Computed values

With r²SCAN+SOC, we obtain for the Sc-Pt-Al compound Sc3Pt2Al (Immm, no. 71) an electronic DOS in a window of about ±0.2 eV centered on the Fermi energy of 0.561 states/eV per atom.